SCAN+rVV10 predicts that TbAgTe2 [P-421m, #113] (remark: not the ground state) has a largest local spin magnetic moment μ_spin of 5.830 Bohr magnetons.
DFT-HSE06 predicts that the VS (0 1 0) surface [Pnma, #62] (4.7 Å film) (remark: doubtful) has a net magnetic moment μ of 0.17 Bohr magnetons per atom.